First-principles data

rev-vdW-DF2 predicts that the band of the Si-O stretch of OH bonded to Si (one mode per cell) at the reacting site after the step O-H* + SiMe3Cl → O-SiMe2Cl* + CH4 on amorphous SiO2 with 4.1 OH per nm² (1.5 nm² cell) (remark: not checked against measurements; one small patch, and a learned potential made the glass; the product may have lower forms; less sure, as it couples to atoms that were held) has an IR intensity per cell from the dynamic dipole normal to the surface of 41 km/mol.
rev-vdW-DF2 + harmonic transition-state theory predicts that outward diffusion of O at the Si-terminated TaSi2(10-12) surface (the most weakly bound atom of an adsorbed layer of 9.8 O atoms/nm² (10 per cell), with the others left on the surface, from its most stable site up to 2.15 Å deep to that on the surface) (remark: not checked against measurements; a whole plane shifted sideways, so it may depend on the slab's size) has a decimal logarithm of the rate constant k in reciprocal seconds at 200 °C of -13.2, a decimal logarithm of the rate constant k in reciprocal seconds at 300 °C of -8.6 and a decimal logarithm of the rate constant k in reciprocal seconds at 400 °C of -5.4.
rev-vdW-DF2 gives the reaction NHNH* → 2 NH* on Rh(100) (remark: this method missed its lab check) an intrinsic activation energy of the surface step, from the adsorbed reactant of 0.84 eV and a transition-state energy relative to the gas-phase reactant of -2.28 eV.
transition-state theory on rev-vdW-DF2//r2SCAN+rVV10 gives the etch step *Hf + *OH + HCl(g) → *Hf-Cl + H2O(g) (HCl turning OH into H2O) on amorphous HfO₂ (6.7 OH/nm²) (1.19 nm² slab cell) (remark: not checked against measurements; a barrierless path may exist; a higher saddle may lie on the way; a lower path may exist; one patch of a glass that a learned potential made; the products lie above the transition state; the saddle covers only a later part of the step) a log10 of the rate per vacant site in s⁻¹ for barrier crossing from the gas phase, 1 Torr and 600 °C of 4.0, a log10(k/s⁻¹) from the start of the reaction path at 25 °C of 11.0, a log10(k/s⁻¹) from the start of the reaction path at 250 °C of 11.5 and a log10(k/s⁻¹) from the start of the reaction path at 600 °C of 11.8.
optB88-vdW on rev-vdW-DF2 geometries predicts that an ordered monolayer of the carboxylic acid C7H5F9O2 (R-COOH → RCOO* + ½ H2, R = 1H,1H,2H,2H-perfluorohexyl) on (0001) face of bare cobalt (packing density 2.72 molecules/nm², 1 per supercell) (remark: this kind of calculation missed its lab check; such changes were mostly too negative; noisy by about 0.05 eV) has a work function difference (coated minus uncoated) of -0.57 eV.
harmonic transition-state theory on RPBE//rev-vdW-DF2 predicts that the reaction Ru(cod)(CO)3* → Ru(cyclo[CCH2CH2CHCHCH2CH2CH])(CO)3* + H* on Ru(0001) precovered with 7.5 O per nm² (1.59 nm² cell, cod: 1,5-cyclooctadiene) (remark: a ligand is bound by another atom than usual; may be too fast, as any rise to the separated fragments isn't counted) has a log10 of the forward rate constant in s⁻¹ at 200 °C of 3.1, a log10 of the forward rate constant in s⁻¹ at 300 °C of 4.7 and a log10 of the forward rate constant in s⁻¹ at 400 °C of 5.9.
DD-PBE0 on HSE06 geometries gives iridium at the gallium position (Ir_Ga) in GaN (charge -1, spin 3/2, about C3v symmetry, nucleus: Ga with 4 N at 1.93 to 1.95 Å, 6.38 Å from the atom with the most spin, mean of 6 alike) (remark: the isotropic part lacks core polarization) a gallium-69 contact hyperfine constant of 2.69 MHz and a dipolar hyperfine coupling T(⁶⁹Ga) (A∥ = A_iso + 2T) of 0.16 MHz.
r2SCAN+rVV10 gives the reaction Zr-O + H2 → Zr-H + H-O of one molecule with one Zr-O bond in amorphous Zr2Al2O7 (at one 2.17 Å bond picked as typical, with the attacked Zr bonded to 7 O, and the leaving O to 1 Al and 2 Zr at angles of 97° and 107° to the bond, in the product) (remark: a learned potential made the glass; other bonds change too; the attacked bond doesn't fully break) a leaving-group distance d(Zr–O_lg) at the attacked Zr of 2.50 Å, a distance between the attacked Zr and the attacking H of the molecule of 1.98 Å, an attacking hydrogen–transferred hydrogen separation of 2.43 Å and an internuclear distance r from the migrating H to the leaving-group O of 0.98 Å.